Calculated properties

Q: What does r2SCAN give for the (112) surface of Zr4Cu3 (I4/mmm)?
A: The work function is 3.38 eV.

Q: What does r2SCAN give for GaV8 (I4/mmm, #139)?
A: The magnetic moment is 0.00 μB per atom.

Q: What does r2SCAN give for sodium tetratellurite (P-1, #2)?
A: The electronic permittivity by r2SCAN is 3.86.

Q: What does r2SCAN give for Ni2Sc6N (P21/c, #14)?
A: The spread of the superconducting gap over the Fermi surface in r2SCAN is 42 %, the coherence length without defects in r2SCAN is 14 nm, the London penetration depth without defects in r2SCAN is 139 nm, the product of λ and the phonons' mean square energy is 323 meV² and the logarithmic mean energy of the phonons that couple in r2SCAN is 14.6 meV.

Task: estimate the r2SCAN+rVV10 result for the (111) surface of NbTaB (Cmcm, #63).
Answer: surface energy 3.13 J/m²

Q: What does r2SCAN give for CuNi7 (Fm-3m, #225)?
A: The formation energy is 0.03 eV per atom.

Task: estimate the r2SCAN result for LiRu2Si (Fm-3m).
Answer: shear modulus 103 GPa and Young's modulus 268 GPa

Task: estimate the r2SCAN result for zeta-Ta4C3 (no spin).
Answer: volume 12.3 Å³ per atom